{"compound": "tetragonal AgIn₃As₂Te₂", "space_group": "P4̄m2, no. 115", "system": "neutral Te monovacancy, Te-rich", "method": "r²SCAN+rVV10", "formation energy [eV]": 2.1}
{"compound": "orthorhombic Sb(TeO₃)Cl", "space_group": "Pnma, no. 62", "system": "scheme: MBD-FI, parts: layers", "method": "HSE06+MBD-FI (on r²SCAN+D4's structures)", "HSE06 exfoliation energy per unit area with many-body dispersion (MBD-FI) [meV/Å^2]": 26.3}
{"compound": "cubic MoOsBe₄", "space_group": "F4̄3m, no. 216", "method": "r²SCAN", "mean atomic volume [A^3/atom]": 10}
{"compound": "thortveitite (Sc₂Si₂O₇)", "method": "HSE", "calculated direct gap E_g^dir [eV]": 6.57, "crystal density [g cm⁻³]": 3.39, "formation energy with respect to competing phases [meV per atom]": -26, "experiment": "density = 3.3 g/cm³ (thortveitite)"}